Simulation summary

ωB97X-D3(BJ) run on gaseous RuH(iPr-amd)(CO)2, name: dicarbonyl(N,N'-diisopropylacetamidinato)hydridoruthenium finished: smallest C–Ru–N bond angle = 103 degrees, ∠(C–Ru–N)_max = 166 degrees, smallest H–Ru–N bond angle = 96 degrees, ∠(H–Ru–N)_max = 97 degrees, bond angle ∠(N–Ru–N) = 61 degrees